{"compound": "TiN(111) having a complete layer of O at the next N positions with H on one O in three, as against amorphous SiO2 with 4.1 OH/nm²", "system": "initial uptake of MoCl5 after the inhibitor (dimethylamino)trimethylsilane (100 Pa; a layer with a one-molecule gap in each cell wherever it stays), precursor pressure of 10 Pa", "method": "transition-state theory on r2SCAN+rVV10 (no better than guessing on published processes)", "remark": "this method missed its lab check on sticking probabilities; first steps on ideal surfaces, not a film's selectivity; one patch of a glass that a learned potential made; the slab has a lower form; this approach missed its lab check on selectivity; uptake on oxidised TiN is rough", "base-10 logarithm of the oxidized-TiN-to-SiO2 uptake rate ratio at 250 °C": 6.2}